DFT results

| compound | theory | Eb [meV Å⁻²] | d_int [Å] | dipole-induced potential step at the interface [eV] |
|---|---|---|---|---|
| 1L-W0.5Mo0.5S2/1L-MoS2 | r2SCAN+rVV10 | 17.79 | 3.40 | -0.003 |